First-principles data

* SiO2 film on the Si(001) substrate in model 3, Si atom (bonded to 3 Si at 2.35 to 2.50 Å; 2.1 Å from the defect's centre; 3.7 Å into the Si from the interface) at a Si vacancy (charge 0; 4.8 Å into the Si from the interface) in a stack: HSE (remark: one small model of the interface) ground-state intrinsic atomic orbital (IAO) charge on the silicon atom 0.00 e